First-principles data

Crystal & Symmetry & Method & Result \\
\hline
IrSbAs & P2$_1$/c & DFT-r2SCAN & formation energy -0.5 eV/atom \\
Cs$_2$SrH$_2$F$_2$ & I4/mmm & r²SCAN+rVV10 & valence-band hole effective mass within the ab plane 1.2 m₀; effective hole mass along the crystallographic c axis 48 m₀ \\
KH$_3$F$_4$ & R$\bar{3}$c & DFT-r2SCAN & average Bader volume of K 19.3 Å3; average Bader volume of H 0.9 Å3; average Bader volume of F 17.5 Å3 \\
V$_5$Ge & Cmmm & DFT-r2SCAN & cell volume per atom 13 Å³ per atom \\
La2AgF8 & C2/m & r²SCAN shifted to the HSE06 gap & threshold energy for direct absorption of 1 per micrometer 3.18 eV; theoretical absorption onset energy minus bandgap 0.13 eV; threshold energy for direct absorption of 10 per micrometer 3.18 eV; 589 nm absorption coefficient due to k-conserving transitions 0.00 per μm; ideal solar cell efficiency η (thickness L = 0.5 μm, direct absorption) 0.4 % \\
BiSn3Te4 & R-3m & r²SCAN+rVV10 & formation energy -0.2 eV/atom \\
Tl(IO$_3$)$_3$ (thallium(III) iodate) & R$\bar{3}$ & r²SCAN+rVV10 shifted to the HSE06 gap & index of refraction at 589 nm for light polarized perpendicular to the c-axis 2.22; refractive index along the c axis at 589 nm 2.10 \\
Ho$_6$RhBi$_2$ & P$\bar{6}$2m & r²SCAN+rVV10 & closest Ho–Rh contact distance 2.84 Å; closest Ho–Bi contact distance 3.23 Å \\
CsC2O2 & C2/m & DFT-r2SCAN & Pugh's ratio B/G 2.81; speed of sound (longitudinal) 2.88 km s⁻¹; shear-wave speed c$_s$ 1.41 km s⁻¹; v$_m$ 1.59 km s⁻¹; Debye temperature θ$_D$ 178 K; theoretical minimum κ$_L$ 0.45 W m⁻¹ K⁻¹ \\
SrAu2O4 & I41/a & r²SCAN with spin–orbit coupling & energy separation of the spin-split valence bands 0.00 meV; valence-band spin-splitting coefficient α 0.00 eV Å; conduction-band spin splitting 0.00 meV; linear spin-splitting coefficient of the conduction band 0.00 eV Å \\
LaFe$_4$Zn$_8$ & I4/mmm & DFT-r2SCAN & Zn 3d electron count per atom (filled states) 10; zinc 3d band centre (filled states only, Fermi level at zero) -7.43 eV \\
Cs$_3$Nb$_2$Se$_{11}$ & P2$_1$/c & r²SCAN+rVV10 & energy above the ground-state hull 0.0 meV/atom; E$_{coh}$ per atom 3.78 eV/atom; theoretical density 4.61 g/cm³ \\